baddeleyite (zirconium oxide), zirconium self-interstitial, total magnetic moment 0 μB for q = +2 and 1 μB for q = +1
functional: r2SCAN + one-dimensional multiphonon theory with HSE06 coupling
remark: a lower electronic state was found; from an extrapolated curve; near or past the s-wave limit, so it only shows fast capture; such values missed their lab check badly, and real capture can be far faster
direct multiphonon-emission cross section for conduction-band electron capture at 300 K, q = +2: 5.5e-13 cm²